Computed values

ZrN (zirconium mononitride) [Fm-3m] (in uniaxial strain normal to (100), lateral lattice held) was studied in r²SCAN, where its longitudinal modulus (at small strain) equals 541 GPa.

NbN (niobium mononitride) [Fm-3m] (in uniaxial strain normal to (110), lateral lattice held) was studied in r²SCAN (remark: in r2SCAN the structure is unstable, or nearly so, even before it's strained), where its longitudinal modulus (at small strain) equals 481 GPa.